First-principles data

At the r2SCAN molecular dynamics level, one impact of a neutral 25 eV Ar atom on NH$_{2}$- and NH-containing a-Si$_{3}$N$_{4}$ in a rearranged atomic configuration (incident along the normal, aimed at a point 0.1 Å from the middle of the widest gap between the top atoms, on a line that passes 1.87 Å from H 2.1 Å below the top and 0.54 Å from N 3.1 Å below the top, slab at 0 K) (remark: not checked against measurements; a longer run might end differently; one trajectory, not a mean; a learned potential made the glass) shows a no. of slab bonds still broken at the end of 0.00.
At the r2SCAN molecular dynamics level, one impact of a neutral 8 eV He atom on clean (100) surface of tungsten (incident along the normal, on a line that passes 1.46 Å from W at the top and 1.59 Å from W at the top, slab at 0 K) (remark: not checked against measurements; one trajectory, not a mean) shows a no. of slab bonds still broken at the end of 0.00.
According to r2SCAN molecular dynamics, one impact of a neutral 15 eV Ar atom on clean Si(100)-p(2×2) with buckled dimers (incident along the normal, aimed at a point 0.1 Å from the middle of the widest gap between the top atoms, on a line that passes 2.00 Å from Si 1.4 Å below the top and 0.10 Å from Si 2.7 Å below the top, slab at 0 K) (remark: not checked against measurements; a longer run might end differently; one trajectory, not a mean) has a no. of slab bonds still broken at the end of 0.00.
According to r2SCAN molecular dynamics, one impact of a neutral 6.8 eV Xe atom on clean (111) surface of platinum (incident axis tilted 30° from the surface normal, two top-layer Pt atoms 0.92 and 1.86 Å off axis, slab T = 0 K) (remark: not checked against measurements; one trajectory, not a mean) has a no. of slab bonds still broken at the end of 0.00.
According to r2SCAN molecular dynamics, one impact of a neutral 25 eV Ar atom on bare m-HfO$_{2}$(-111) surface (incident along the normal, on a line that passes 0.80 Å from O 1.2 Å below the top and 1.59 Å from Hf 1.2 Å below the top, slab at 0 K) (remark: not checked against measurements; one trajectory, not a mean) has a number of the slab's bonds left broken (between the atoms that remain, after relaxing) of 2 and a number of new bonds in the slab (between the atoms that remain, after relaxing) of 1.
According to r2SCAN molecular dynamics, one impact of a neutral 25 eV Xe atom on monolayer of MoS2 (incident along the normal, on a line that passes 1.44 Å from S at the top and 1.89 Å from S at the top, slab at 0 K) (remark: not checked against measurements; one trajectory, not a mean) has a no. of slab bonds still broken at the end of 0.00.
At the RPBE molecular dynamics level, one impact of a neutral 48 eV Ar atom on (0001) plane of graphite (incident along the normal, on a line that passes 0.70 Å from C at the top and 0.72 Å from C at the top, slab at 0 K) (remark: not checked against measurements; the slab relaxed to another structure in this functional; one trajectory, not a mean) shows a no. of slab bonds still broken at the end of 0.00.
According to r2SCAN molecular dynamics, one impact of a neutral 25 eV Ar atom on Si$_{0.5}$Ge$_{0.5}$(100)-p(2×2) (clean, buckled dimers) (incident along the normal, aimed at a point 0.1 Å from the highest atom, which is Ge, on a line that passes 0.09 Å from Ge at the top and 1.84 Å from Ge 1.7 Å below the top, slab at 0 K) (remark: not checked against measurements; a longer run might end differently; one trajectory, not a mean) has a number of the slab's bonds left broken (between the atoms that remain, after relaxing) of 9 and a number of new bonds in the slab (between the atoms that remain, after relaxing) of 15.
At the RPBE molecular dynamics level, one impact of a neutral 15 eV Ar atom on clean (110) surface of molybdenum (arriving at 90° to the surface plane, directed at a point 0.1 Å from the highest molybdenum atom, line of approach 0.10 Å from top Mo and 1.47 Å from Mo 2.1 Å down from the top, target at 0 K) (remark: not checked against measurements; one trajectory, not a mean) shows a no. of slab bonds still broken at the end of 0.00.
According to r2SCAN molecular dynamics, one impact of a neutral 25 eV Ar atom on clean (111) surface of copper (incident along the normal, on a line that passes 0.71 Å from Cu at the top and 1.90 Å from Cu at the top, slab at 0 K) (remark: not checked against measurements; one trajectory, not a mean) has a no. of slab bonds still broken at the end of 0.00.
According to r2SCAN molecular dynamics, one impact of a neutral 15 eV Ar atom on rearranged form of amorphous SiO2 with F (incident along the normal, on a line that passes 0.56 Å from F 1.4 Å below the top and 0.92 Å from Si 2.3 Å below the top, slab at 0 K) (remark: not checked against measurements; a longer run might end differently; one trajectory, not a mean; a learned potential made the glass) has a no. of slab bonds still broken at the end of 0.00.